- C7H8S (P21), +3.6% biaxial strain in the (010) plane: EV93 mean electron effective mass 1.75 electron masses
- TlGaF6 (R-3), +1.5% biaxial strain in the (0001) plane: HSE06 mean electron effective mass 0.53 electron masses